DFT results

## Sc6Ge2PS3 (P-1)
DFT (r2SCAN) results
density of states within about 0.4 eV of the Fermi energy: 0.231 states/eV per atom

## Ti2GeN (R-3m), Si substituting for Ge, 1 in 7
hybrid DFT (HSE06) results
density of states within about 0.4 eV of the Fermi energy: 0.486 states/eV per atom

## K3HfNb2O9 (P-3m1), neutral V_K defect (site 1 of 2), cell size N_atoms = 30
DFT (PBEsol) results
density of states within about 0.4 eV of the Fermi energy: 0.468 states/eV per atom

## Zr2Ti3NbN6 (Pmm2), neutral V_Zr defect (site 2 of 2), cell size N_atoms = 48
DFT (LDA) results
density of states within about 0.4 eV of the Fermi energy: 0.397 states/eV per atom